Pnma BaH2(100) on I4/m Ga2Te5(101), fit 3 by r2SCAN+rVV10 → ideal work of separation 0.847 J/m2, shortest nearest-neighbour distance across the interface 1.59 Å, interfacial dipole energy -0.797 eV
ZnGa2Se4(001) with an Au(100) overlayer by r2SCAN+rVV10 (remark: this method failed a lab check: work of separation) → ideal work of separation 1.21 J/m2
HfS2/ZrSSe heterobilayer by r2SCAN+rVV10 with HSE06 band edges (remark: this method failed a lab check: barrier for holes) → band offset VBM(bottom layer) − VBM(top layer) 0.548 eV
cubic LaAlO3(110) with a cubic La(110) overlayer by r2SCAN+rVV10 (remark: this method failed a lab check: work of separation) → ideal work of separation 2.25 J/m2
Tl on an a-Al2O3 substrate by r2SCAN (remark: a learned potential made the glass; this method failed a lab check: effective work function on HfO₂) → effective work function (EWF) 3.78 eV
ferroelectric orthorhombic HfO2(210) with a Ta2O5(100) overlayer by r2SCAN+rVV10 → ideal work of separation 2.05 J/m2, shortest nearest-neighbour distance across the interface 2.01 Å, interfacial dipole energy 0.643 eV
MgAs4(100) with a HfS2(0001) overlayer by r2SCAN+rVV10 → ideal work of separation 0.245 J/m2, shortest nearest-neighbour distance across the interface 2.48 Å, interfacial dipole energy 0.572 eV
W0.75Mo0.25Se2/MoTe2 heterobilayer by r2SCAN+rVV10 with HSE06 band edges → band offset CBM(top layer) − CBM(bottom layer) 0.117 eV